Computed values

r²SCAN predicts that the O_P–H_i pair in InP (charge +2, Cs symmetry, local vibrational mode: the highest of 5, mainly a stretch of O-H) (remark: the structure may be metastable in r2SCAN) has an anharmonic fundamental wavenumber (along this mode alone) of 3442 cm-1, an anharmonic first-overtone wavenumber of 6702 cm-1, an anharmonic fundamental wavenumber (with D in place of H) of 2541 cm-1, an anharmonic H/D wavenumber ratio of 1.355 and an anharmonic change of the wavenumber (from the harmonic one) of -4.8 %.